Formula  Case  Method  Remark  Result
α-cristobalite SiO2(101) with a single-silanol density of 4.9 nm⁻²  band of the Si-O stretch of OH bonded to Si (mixed with the motion of the slab's own bonds; one mode per cell) at the reacting site after the step O-HfCl3* + N2H4 → O-HfCl2(NHNH2)* + HCl (earlier: HfCl4 binds at O-H and loses Cl as HCl), cell area 1.6 nm²  PBEsol  not checked against measurements; the product may have lower forms; rough, from few k-points  infrared intensity per cell, sum of the two in-plane polarizations 140 km/mol
otherwise H-covered Si(001)-2×1  band of the antisymmetric Si-H stretch of SiH2 bonded to two Si (one mode per cell) at the reacting site after the step Si2H6(g) → Si2H5* + H* (at the two atoms of one dimer (bare Si and bare Si)), 2.4 nm² cell  rev-vdW-DF2  not checked against measurements; the product may have lower forms  out-of-plane IR intensity per cell 13 km/mol